{"formula": "Y4ScAl5", "sg": "P4/mmm", "xc": "r2SCAN", "mean Bader charge (Y) [e]": 1.33, "mean Bader charge (Sc) [e]": 1.29, "mean Bader charge (Al) [e]": -1.32}
{"formula": "Y2Pt4GaGe3", "sg": "P-4m2", "xc": "r2SCAN", "elastic constant (C11) [GPa]": 192, "elastic constant (C12) [GPa]": 96.1, "elastic constant (C13) [GPa]": 140, "elastic constant (C33) [GPa]": 203, "elastic constant (C44) [GPa]": 42.9, "elastic constant (C66) [GPa]": 2.1}